First-principles data

| Compound | Symmetry | Case | Theory | Remark | Result |
|---|---|---|---|---|---|
| D022 VPt₃ | - | Fe on the Pt site (site 2 of 2), 1 in 24 | r2SCAN | - | substitution energy 0.48 eV |
| HfTi₂VSi₈ | P1 | - | PBEsol | - | electronic density of states near the Fermi level (within about 0.4 eV) 0.410 states/eV per atom |
| Sr₂Pt₄Zn₃In | P4̄m2 | Ga on the In site, 1 in 4 | rMS-RPBEl | doubtful: it includes the strain energy of another functional's geometry | substitution energy -0.52 eV |
| Sr₂Al₃Sn | R3̄m | Tl on the Al site, 1 in 12 | HSEsol | - | electronic density of states near the Fermi level (within about 0.4 eV) 0.332 states/eV per atom |
| wolframite-type ScNbO4 | P2/c | (110) surface, 3.7 Å film | PBEsol | - | specific surface energy 1.07 J/m^2 |
| Pt₅Ag₆ | - | (100)-oriented film, about 9 Å thick ({211} on the underlying cubic axes), with Au for the outermost Pt | HSE03 | doubtful | work function φ 4.75 eV |
| MnFe₂Ni | P3m1 | - | r2SCAN | - | net spin moment 2.52 μ_B/atom |
| Sb8Se3 | C2/m | Br substituting for Se (3-fold site), 1 in 9 | r2SCAN+rVV10 | doubtful: it includes the strain energy of another functional's geometry | substitution energy -0.06 eV |